| Formula | Space group | Case | measured | Method | Remark | Result |
|---|---|---|---|---|---|---|
| La4BiAs2Te | P2/m | - | - | PET-MAD-S 1.6 (machine-learned potential) | - | VRH shear modulus G 33.53 GPa; polycrystalline Young's modulus (Hill) 82.97 GPa; Poisson's ratio from the Hill-averaged bulk and shear moduli 0.237; longitudinal wave velocity of the polycrystalline aggregate 3.818 km/s; S-wave velocity of the polycrystalline material 2.241 km/s; Debye temperature ΘD from the average sound velocity 232.0 K |
| Sc8Au6ZnIn | C2/m | - | - | PET-OMAD-S (machine-learned potential) | - | VRH shear modulus G 37.49 GPa; polycrystalline Young's modulus (Hill) 100.0 GPa; Poisson's ratio from the Hill-averaged bulk and shear moduli 0.334; longitudinal wave velocity of the polycrystalline aggregate 4.010 km/s; S-wave velocity of the polycrystalline material 2.002 km/s; Debye temperature ΘD from the average sound velocity 250.2 K |
| trigonal ordered In1.5Ga1.5NAs2 | No. 156 | - | - | PET-MAD-S 1.6 (machine-learned potential) | - | VRH shear modulus G 39.39 GPa; polycrystalline Young's modulus (Hill) 101.1 GPa; single-crystal elastic constant C11 133.7 GPa; single-crystal elastic constant C12 49.25 GPa; single-crystal elastic constant C13 44.78 GPa; single-crystal elastic constant C33 154.0 GPa |
| HfFePd6 | P4/mmm | - | - | PET-OMat-S (machine-learned potential) | not the ground state | VRH shear modulus G 74.56 GPa; polycrystalline Young's modulus (Hill) 194.7 GPa; single-crystal elastic constant C11 235.5 GPa; single-crystal elastic constant C12 136.1 GPa; single-crystal elastic constant C13 133.5 GPa; single-crystal elastic constant C33 225.3 GPa |
| tetragonal TaNi4Al3 | No. 123 | - | - | PET-OMat-S (machine-learned potential) | - | VRH shear modulus G 62.30 GPa; polycrystalline Young's modulus (Hill) 166.4 GPa; single-crystal elastic constant C11 209.1 GPa; single-crystal elastic constant C12 144.7 GPa; single-crystal elastic constant C13 154.7 GPa; single-crystal elastic constant C33 195.5 GPa |
| trigonal RuCo4Ni | No. 156 | - | - | MACE-MPA-0 (machine-learned potential) | - | VRH shear modulus G 101.3 GPa; polycrystalline Young's modulus (Hill) 261.1 GPa; single-crystal elastic constant C11 364.6 GPa; single-crystal elastic constant C12 155.3 GPa; single-crystal elastic constant C13 106.7 GPa; single-crystal elastic constant C33 380.3 GPa |
| rhombohedral strontium chloride (SrCl2) | No. 166 | - | SrCl2 (fluorite, Fm-3m): shear modulus 16.1 GPa | r2SCAN+D3(BJ) | - | VRH shear modulus G 8.02 GPa; polycrystalline Young's modulus (Hill) 21.05 GPa; single-crystal elastic constant C11 43.51 GPa; single-crystal elastic constant C12 17.21 GPa; single-crystal elastic constant C13 13.92 GPa |
| Cs2CrOBr5 | I4mm | - | - | CHGNet 0.3.0 (machine-learned potential) | - | VRH shear modulus G 2.14 GPa; polycrystalline Young's modulus (Hill) 6.00 GPa; single-crystal elastic constant C11 16.15 GPa; single-crystal elastic constant C12 6.28 GPa; single-crystal elastic constant C13 9.23 GPa; single-crystal elastic constant C33 11.07 GPa |
| triclinic C4H20B4F2N2O6 | No. 2 | at 3 GPa | - | rVV10 | - | VRH shear modulus G 8.84 GPa; polycrystalline Young's modulus (Hill) 24.41 GPa; Poisson's ratio from the Hill-averaged bulk and shear moduli 0.380 |
| hexachlorobenzene (C6Cl6) | - | - | - | PET-MAD-S 1.6+D3(BJ) (machine-learned potential) | - | VRH shear modulus G 4.69 GPa; polycrystalline Young's modulus (Hill) 12.32 GPa; Poisson's ratio from the Hill-averaged bulk and shear moduli 0.314 |
| monoclinic MnIrZn4 | No. 12 | - | - | PET-OMat-S (machine-learned potential) | - | VRH shear modulus G 62.24 GPa; polycrystalline Young's modulus (Hill) 160.9 GPa; Poisson's ratio from the Hill-averaged bulk and shear moduli 0.292; longitudinal wave velocity of the polycrystalline aggregate 4.611 km/s; S-wave velocity of the polycrystalline material 2.497 km/s; Debye temperature ΘD from the average sound velocity 343.4 K |
| SrCdS2O8 | R-3 | - | - | GGA-PBEsol | - | VRH shear modulus G 29.02 GPa; polycrystalline Young's modulus (Hill) 75.33 GPa; single-crystal elastic constant C11 109.1 GPa; single-crystal elastic constant C12 51.31 GPa; single-crystal elastic constant C13 44.28 GPa |
| monoclinic InAl4BAs6 | No. 8 | - | - | PET-MAD-S 1.6 (machine-learned potential) | - | VRH shear modulus G 42.01 GPa; polycrystalline Young's modulus (Hill) 105.1 GPa; Poisson's ratio from the Hill-averaged bulk and shear moduli 0.251; Vickers hardness predicted by an empirical model 6.344 GPa; longitudinal wave velocity of the polycrystalline aggregate 5.440 km/s; S-wave velocity of the polycrystalline material 3.138 km/s |
| monoclinic Ta5Au | No. 12 | - | - | EAM (force field) | doubtful: it relaxed to a cell whose proportions differ from the given one's by over 8% | VRH shear modulus G 58.31 GPa; polycrystalline Young's modulus (Hill) 157.1 GPa; Poisson's ratio from the Hill-averaged bulk and shear moduli 0.347; longitudinal wave velocity of the polycrystalline aggregate 3.861 km/s; S-wave velocity of the polycrystalline material 1.870 km/s; Debye temperature ΘD from the average sound velocity 237.5 K |
| orthorhombic LaZn2GeP | No. 63 | - | - | MACE-MPA-0 (machine-learned potential) | - | VRH shear modulus G 25.89 GPa; polycrystalline Young's modulus (Hill) 68.64 GPa; Poisson's ratio from the Hill-averaged bulk and shear moduli 0.326; longitudinal wave velocity of the polycrystalline aggregate 4.099 km/s; S-wave velocity of the polycrystalline material 2.084 km/s; Debye temperature ΘD from the average sound velocity 252.8 K |
| hexagonal tin monoselenide (SnSe) | No. 186 | - | SnSe (Pnma): Young's modulus 26.4 GPa (ultrasonic pulse echo); SnSe (α, Pnma): shear modulus 16 GPa | rev-vdW-DF2 | - | VRH shear modulus G 15.44 GPa; polycrystalline Young's modulus (Hill) 39.03 GPa; single-crystal elastic constant C11 66.78 GPa; single-crystal elastic constant C12 29.87 GPa; single-crystal elastic constant C13 14.45 GPa; single-crystal elastic constant C33 27.98 GPa |
| monoclinic CdGa4O7 | No. 15 | - | - | MACE-MPA-0 (machine-learned potential) | - | VRH shear modulus G 36.08 GPa; polycrystalline Young's modulus (Hill) 96.63 GPa; Poisson's ratio from the Hill-averaged bulk and shear moduli 0.339; longitudinal wave velocity of the polycrystalline aggregate 5.428 km/s; S-wave velocity of the polycrystalline material 2.678 km/s; Debye temperature ΘD from the average sound velocity 372.8 K |
| Ba5Mg | C2/m | - | - | PET-OMat-S (machine-learned potential) | - | VRH shear modulus G 5.91 GPa; polycrystalline Young's modulus (Hill) 14.43 GPa; Poisson's ratio from the Hill-averaged bulk and shear moduli 0.221; longitudinal wave velocity of the polycrystalline aggregate 2.180 km/s; S-wave velocity of the polycrystalline material 1.305 km/s; Debye temperature ΘD from the average sound velocity 111.9 K |
| Ni6ZnSn | P-6m2 | - | - | MACE-MPA-0 (machine-learned potential) | - | VRH shear modulus G 66.04 GPa; polycrystalline Young's modulus (Hill) 174.8 GPa; single-crystal elastic constant C11 258.5 GPa; single-crystal elastic constant C12 131.1 GPa; single-crystal elastic constant C13 104.9 GPa; single-crystal elastic constant C33 289.8 GPa |
| Mg2ScN | R-3m | - | - | GGA-PBEsol | - | VRH shear modulus G 26.38 GPa; polycrystalline Young's modulus (Hill) 69.30 GPa; single-crystal elastic constant C11 156.2 GPa; single-crystal elastic constant C12 42.45 GPa; single-crystal elastic constant C13 23.58 GPa; single-crystal elastic constant C33 90.57 GPa |
| tetragonal ordered Mg0.8Zn0.2Se0.2Te0.8 | No. 119 | at the lattice parameters of Cd4ZnSeTe4 | - | PET-OMAD-S (machine-learned potential) | - | VRH shear modulus G 13.20 GPa; polycrystalline Young's modulus (Hill) 35.14 GPa; single-crystal elastic constant C11 56.53 GPa; single-crystal elastic constant C12 18.16 GPa; single-crystal elastic constant C13 29.10 GPa; single-crystal elastic constant C33 46.67 GPa |
| cubic Fe4Co8Ga3Si | No. 221 | - | - | PET-OMat-S (machine-learned potential) | - | VRH shear modulus G 84.78 GPa; polycrystalline Young's modulus (Hill) 221.7 GPa; single-crystal elastic constant C11 250.8 GPa; single-crystal elastic constant C12 162.3 GPa; single-crystal elastic constant C44 130.7 GPa; Poisson's ratio from the Hill-averaged bulk and shear moduli 0.307 |
| monoclinic ScZrCoSi2 | No. 12 | - | - | PET-OMat-S (machine-learned potential) | - | VRH shear modulus G 87.12 GPa; polycrystalline Young's modulus (Hill) 215.9 GPa; Poisson's ratio from the Hill-averaged bulk and shear moduli 0.239; longitudinal wave velocity of the polycrystalline aggregate 6.985 km/s; S-wave velocity of the polycrystalline material 4.089 km/s; Debye temperature ΘD from the average sound velocity 535.5 K |
| Gd2MnIr4As3 | P-4m2 | - | - | GGA-PBEsol | - | VRH shear modulus G 69.56 GPa; polycrystalline Young's modulus (Hill) 184.8 GPa; single-crystal elastic constant C11 267.7 GPa; single-crystal elastic constant C12 126.7 GPa; single-crystal elastic constant C13 139.1 GPa; single-crystal elastic constant C33 265.8 GPa |